DFT-HSE06 predicts that a Ga vacancy near the interface of Si<sub>3</sub>N<sub>4</sub> on the polar faces of Al<sub>0.25</sub>Ga<sub>0.75</sub>N (5.8 Å into the Al0.25Ga0.75N from interface 1, the metal face, (0001), of Al0.25Ga0.75N against Si3N4, at a site bonded to 4 N, Fermi level at the VBM of Al0.25Ga0.75N, against α-Ga) (remark: one site in one model; a hybrid's energy for a metal is a doubtful reference; not checked against measurements) has a formation energy of the defect with charge q = 0 of 7.77 eV, a formation energy of the defect with charge q = -1 of 9.27 eV, a formation energy of the defect with charge q = -2 of 11.31 eV and a formation energy of the defect with charge q = -3 of 13.73 eV.
DFT-r2SCAN predicts that interstitial O near the interface of amorphous ZrO2 on amorphous Al2O3 (3.2 Å into the amorphous ZrO2 from interface 2, bonded to 2 O at charge +2, bonded to 3 Zr at charge -2, Fermi level at the VBM of amorphous ZrO2, against O2 molecules) (remark: one site in one model; not checked against measurements) has a formation energy of the defect with charge q = +1 of 0.18 eV, a formation energy of the defect with charge q = 0 of 0.68 eV and a formation energy of the defect with charge q = -2 of 2.74 eV.
RPBE//rev-vdW-DF2 predicts that Hf(NH<sub>2</sub>)(HF)F<sub>3</sub> on Hf/N-terminated HfN(100) (remark: the same calculation in rev-vdW-DF2 missed its lab check; some starts fell apart, so it may be short-lived) has an E<sub>f</sub> (vs. Hf(s), HF(g), NH<sub>3</sub>(g), H<sub>2</sub>(g)) of -7.72 eV.
rev-vdW-DF2 predicts that CN adsorbed on Ni-terminated δ-Ni<sub>2</sub>Si(100) (axes b < a < c) precovered with 8.6 SiCl per nm² (periodic surface cell of 1.05 square nanometres) (remark: this method missed its lab check on clean surfaces; the layer has a lower arrangement that the search missed) has an E<sub>f</sub> [CH<sub>4</sub>(g)/NH<sub>3</sub>(g)/H<sub>2</sub>(g) reference] of 3.55 eV and a ΔE<sub>ads</sub> relative to the clean surface (positive = weaker adsorption) of 1.60 eV.
DD-PBE0 gives oxygen interstitial (O_i) in a-In-Ga-Zn-O with In:Ga:Zn = 4:2:3 (at a site where it rests at charge 0 as a peroxide ion, with O bonded to In at 2.14 Å, In at 2.25 Å, In at 2.34 Å, and O bonded to In at 2.15 Å, Fermi level at the conduction band minimum, against ½O2) (remark: a learned potential made the glass; not checked against measurements, and a related check on crystals missed; a single hole may be bound too weakly; one site in one model) a formation energy at charge -1 of 0.33 eV.
DFT-r2SCAN predicts that interstitial H near the interface of ZrO<sub>2</sub>/SiO<sub>2</sub> on Si(001) (1.3 Å into the amorphous SiO2 from interface 1, the upper (001) face of Si against SiO2, bonded to 1 O at charge +1, bonded to 1 Si at charge -1, Fermi level at the VBM of Si, against H2 molecules) (remark: one site in one model; not checked against measurements) has a formation energy of the defect with charge q = +1 of 0.87 eV.
rev-vdW-DF2 predicts that adsorbed BH<sub>2</sub> on Ru(0001) bearing 1.3 preadsorbed 1,1,1,5,5,5-hexafluoroacetylacetonate (hfac) groups per nm² (1.59 nm² cell, hfac: hexafluoroacetylacetonate) (remark: this method missed its lab check on clean surfaces) has a formation energy referenced to gas-phase BH<sub>3</sub> and H<sub>2</sub> of -2.35 eV.
optB88-vdW//rev-vdW-DF2 gives Rh(Me-amd)(CO) adsorbed on Si-terminated MnP-type RhSi(011) (axes b < a < c) precovered with 15.2 Si per nm² (1.58 nm² cell, Me-amd: N,N'-dimethylacetamidinate) (remark: the same calculation in rev-vdW-DF2 missed its lab check on clean surfaces; the surface itself rearranges; an adsorbed state may be short-lived) an energy of formation from Rh(s), CH<sub>4</sub>(g), NH<sub>3</sub>(g), H<sub>2</sub>O(g) and H<sub>2</sub>(g) of 2.99 eV and a ΔE<sub>ads</sub> relative to the clean surface (positive = weaker adsorption) of -0.69 eV.
DFT-r2SCAN gives interstitial H near the interface of Hf0.5Zr0.5O2/SiO2 on Si(001) (3.1 Å into the amorphous Hf0.5Zr0.5O2 from interface 2, the first interface of SiO2 with Hf0.5Zr0.5O2, bonded to 1 O at charge +1, bonded to 2 Hf + 1 Zr at charge -1, Fermi level at the VBM of Si, against H2 molecules) (remark: one site in one model; not checked against measurements) a formation energy of the defect with charge q = +1 of -0.34 eV and a formation energy of the defect with charge q = -1 of 1.14 eV.
DD-PBE0 gives a substitutional fluorine impurity (F_O) in amorphous InGaZnO<sub>4</sub> (O site, originally CN = 3 with r(O–In) = 2.05, 2.06, 2.12 Å, E<sub>C</sub> − E<sub>F</sub> = 0, w.r.t. ½F<sub>2</sub> and ½O<sub>2</sub>) (remark: a learned potential made the glass; not checked against measurements; one site in one model; includes a lasting rearrangement of the glass) a formation energy at charge -1 of 0.90 eV.
DFT-HSE06 predicts that a Ga vacancy near the interface of SiO<sub>2</sub> on the polar faces of Al<sub>0.25</sub>Ga<sub>0.75</sub>N (3.2 Å into the Al0.25Ga0.75N from interface 1, the metal face, (0001), of Al0.25Ga0.75N against SiO2, at a site bonded to 4 N, Fermi level at the VBM of Al0.25Ga0.75N, against α-Ga) (remark: one site in one model; a hybrid's energy for a metal is a doubtful reference; not checked against measurements) has a formation energy of the defect with charge q = 0 of 7.68 eV, a formation energy of the defect with charge q = -1 of 9.24 eV and a formation energy of the defect with charge q = -2 of 11.27 eV.
rev-vdW-DF2 predicts that Ru(cyclo[CCHCHCHCHCH]) adsorbed on Ru/Si-terminated CsCl-type RuSi(110) precovered with 14.4 Si per nm² (periodic surface cell of 0.97 square nanometres) (remark: this method missed its lab check on clean surfaces; the surface itself rearranges) has a formation energy relative to Ru(s), CH<sub>4</sub>(g) and H<sub>2</sub>(g) of 5.92 eV.
DFT-r2SCAN gives Ge on Si's site near the interface of HfO2/SiO2 on Si(001) (2.5 Å into the amorphous SiO2 from interface 2, the first interface of SiO2 with HfO2, at a site bonded to 4 O, Fermi level at the VBM of Si, against Ge and Si) (remark: one site in one model; not checked against measurements) a formation energy of the defect with charge q = 0 of 3.87 eV.
RPBE//rev-vdW-DF2 predicts that AlCl3F adsorbed on Al-terminated Al3Ta(110) precovered with 8.6 F per nm² (1.4 nm² cell) (remark: the same calculation in rev-vdW-DF2 missed its lab check on clean surfaces; the surface itself rearranges; an adsorbed state may be short-lived) has an E<sub>f</sub> (vs. Al(s), HCl(g), HF(g), H<sub>2</sub>(g)) of -5.40 eV.
rev-vdW-DF2 predicts that CH<sub>2</sub>CCH<sub>2</sub>O on the (0001) surface of cobalt (remark: this method missed its lab check) has an E<sub>f</sub> [CH<sub>4</sub>(g)/H<sub>2</sub>O(g)/H<sub>2</sub>(g) reference] of 3.20 eV.
rev-vdW-DF2 predicts that CH<sub>3</sub>C(CH<sub>2</sub>)(CH<sub>3</sub>)N adsorbed on the Si-terminated Mo<sub>3</sub>Si(110) surface precovered with 14.8 Si atoms/nm² (periodic surface cell of 1.35 square nanometres) (remark: this method missed its lab check on clean surfaces; the surface itself rearranges; an adsorbed state may be short-lived; the layer has a lower arrangement that the search missed) has an E<sub>f</sub> [CH<sub>4</sub>(g)/NH<sub>3</sub>(g)/H<sub>2</sub>(g) reference] of 2.09 eV and a ΔE<sub>ads</sub> relative to the clean surface (positive = weaker adsorption) of -0.08 eV.
rev-vdW-DF2 predicts that AlH(N(CH<sub>3</sub>)<sub>2</sub>) adsorbed on Al-terminated Ni<sub>2</sub>Al<sub>3</sub>(10-11) (remark: this method missed its lab check) has an E<sub>f</sub> (vs. Al(s), CH<sub>4</sub>(g), NH<sub>3</sub>(g), H<sub>2</sub>(g)) of 0.25 eV.
r²SCAN+rVV10//rev-vdW-DF2 gives CCHCHCC on Si/Ti-terminated Ti<sub>5</sub>Si<sub>3</sub>(0001) (remark: the same calculation in rev-vdW-DF2 missed its lab check; run without spin, with rev-vdW-DF2's change with spin added) a formation energy referenced to gas-phase CH<sub>4</sub> and H<sub>2</sub> of 5.90 eV.
RPBE//rev-vdW-DF2 gives CHCHCHCHC on Al/Ru-terminated RuAl(110) (remark: the same calculation in rev-vdW-DF2 missed its lab check) a formation energy referenced to gas-phase CH<sub>4</sub> and H<sub>2</sub> of 6.15 eV.
HISS gives a V_O defect in the vicinity of the interface between a-Al<sub>2</sub>O<sub>3</sub> and the (11-20) surface of ZnO (3.9 Å into the ZnO from interface 2, at a site bonded to 4 Zn, Fermi level at the VBM of ZnO, against O2 molecules) (remark: one site in one model; not checked against measurements) a formation energy of the defect with charge q = +2 of -0.16 eV, a formation energy of the defect with charge q = +1 of 2.39 eV and a formation energy of the defect with charge q = 0 of 4.45 eV.
r²SCAN+rVV10//rev-vdW-DF2 predicts that an atom of hydrogen bound to the silicon-terminated (111) face of NiSi<sub>2</sub> already covered with 5.2 CH<sub>2</sub>CHCH<sub>2</sub> units per square nanometer (periodic surface cell of 1.15 square nanometres) (remark: the same calculation in rev-vdW-DF2 missed its lab check on clean surfaces; the surface itself rearranges; the layer has a lower arrangement that the search missed; the search may have missed a lower arrangement of the layer) has a formation energy referenced to gas-phase H<sub>2</sub> of -0.72 eV and a ΔE<sub>ads</sub> relative to the clean surface (positive = weaker adsorption) of -0.31 eV.
DFT-r2SCAN predicts that interstitial H near the Si<sub>2</sub>N<sub>2</sub>O/Si(001) interface (interface 1, 0.8 Å deep in a-Si<sub>2</sub>N<sub>2</sub>O, charge +1 with 1 Si neighbours, charge -1 with 1 Si neighbours, Fermi energy at the silicon valence-band top, H<sub>2</sub>-molecule reservoir) (remark: one site in one model; not checked against measurements) has a formation energy of the defect with charge q = -1 of 0.95 eV.
DFT-HSE06 predicts that a Si vacancy near the Si<sub>3</sub>N<sub>4</sub>/Si(111) interface (at a depth of 4.6 Å in the Si from interface 1, site bound to 4 Si, Fermi energy at the Si valence band edge, Si as reference state) (remark: one site in one model; a nearby site is lower; a lower state of another sort isn't counted; not converged with the cell's size; not checked against measurements) has a formation energy of the defect with charge q = -2 of 5.88 eV.
DFT-HSE06 gives interstitial F in amorphous In-Ga-Zn oxide (In:Ga:Zn = 2:3:1) (at a site where it rests at charge -1 as a fluoride ion, with F bonded to Ga at 1.99 Å, Ga at 1.99 Å, Fermi level at the conduction band minimum, against ½F2) (remark: a learned potential made the glass; not checked against measurements; one site in one model; may include the glass's own relaxation) a formation energy at charge -1 of -3.14 eV.
optB88-vdW//rev-vdW-DF2 gives [CH3][N]1[Si]2[N]([CH3])[C]12[CH3] adsorbed on Ni(111) (remark: the same calculation in rev-vdW-DF2 missed its lab check) a formation energy relative to CH<sub>4</sub>(g), NH<sub>3</sub>(g), SiH<sub>4</sub>(g) and H<sub>2</sub>(g) of 1.97 eV.
RPBE//rev-vdW-DF2 gives SiHI<sub>2</sub>(ads) on (Ni,Si)-terminated NiSi(111) with PF<sub>3</sub>(ads) already present at 2.6 nm⁻² (periodic surface cell of 1.16 square nanometres) (remark: the same calculation in rev-vdW-DF2 missed its lab check on clean surfaces; an adsorbed state may be short-lived) an E<sub>f</sub> [HI(g)/SiH<sub>4</sub>(g)/H<sub>2</sub>(g) reference] of -0.98 eV and a ΔE<sub>ads</sub> relative to the clean surface (positive = weaker adsorption) of 0.69 eV.
optB88-vdW//rev-vdW-DF2 gives O adatom on the Rh(211) surface with an initial CO areal density of 9.4 nm⁻² (periodic surface cell of 1.07 square nanometres) (remark: the same calculation in rev-vdW-DF2 missed its lab check on clean surfaces) a formation energy referenced to gas-phase H<sub>2</sub>O and H<sub>2</sub> of 0.99 eV and a ΔE<sub>ads</sub> relative to the clean surface (positive = weaker adsorption) of 0.96 eV.
DFT-HSE06 predicts that an O vacancy holding one H in amorphous SnO2 (mean over 3 sites with 2 Sn around the site, Fermi level at the conduction band minimum, against ½O2 and ½H2) (remark: a learned potential made the glass; not checked against measurements; some of its traps are shallow in r2SCAN, and may ionise in a larger cell; at some sites another trap is over 1 eV lower) has a formation energy at charge -1 of 3.51 eV.
RPBE//rev-vdW-DF2 predicts that OH adsorbed on the (110) face of molybdenum with an existing adlayer of 2.3 acac/nm² (1.75 nm² cell, acac: acetylacetonate) (remark: the same calculation in rev-vdW-DF2 missed its lab check on clean surfaces; the layer rearranges into a lower form than its reference) has a formation energy referenced to gas-phase H<sub>2</sub>O and H<sub>2</sub> of -0.63 eV.
RPBE//rev-vdW-DF2 predicts that CH<sub>3</sub>CH<sub>2</sub>CH<sub>2</sub> adsorbed on Al-terminated D023-ZrAl<sub>3</sub>(110) (remark: the same calculation in rev-vdW-DF2 missed its lab check) has a formation energy referenced to gas-phase CH<sub>4</sub> and H<sub>2</sub> of 2.31 eV.
r²SCAN+rVV10//rev-vdW-DF2 gives Al(CH3)2 adsorbed on Al-terminated γ-TiAl(110) precovered with 10.2 CH3 per nm² (periodic surface cell of 1.37 square nanometres) (remark: the same calculation in rev-vdW-DF2 missed its lab check on clean surfaces; the surface itself rearranges; a bond is so stretched that an adsorbate may be little more than its pieces; the layer rearranges into a higher form than its reference, and a lower one may exist; an adsorbed state may be short-lived; the layer has a lower arrangement that the search missed; may include a further rebuilding of the surface; the slab's lower magnetic state isn't used) a formation energy relative to Al(s), CH<sub>4</sub>(g) and H<sub>2</sub>(g) of 1.76 eV and a ΔE<sub>ads</sub> relative to the clean surface (positive = weaker adsorption) of 1.18 eV.
rev-vdW-DF2 predicts that SiF<sub>2</sub>N(CH<sub>3</sub>)<sub>2</sub> on a C54 TiSi<sub>2</sub>(131) surface terminated by both Si and Ti atoms (indexed with a < b < c) (remark: this method missed its lab check) has a formation energy with respect to gaseous CH<sub>4</sub>, NH<sub>3</sub>, SiH<sub>4</sub>, HF and H<sub>2</sub> of -3.18 eV.